First-principles data

- anti-Ruddlesden–Popper Ca₄Bi₂O, +1.5% shear strain between [100] and [001]: r2SCAN lowest optical-branch frequency at the BZ center (negative for an imaginary mode) 54.75 cm⁻¹, mean electronic dielectric constant ε∞ 8.691, zero-frequency electronic refractive index (directional average) 2.948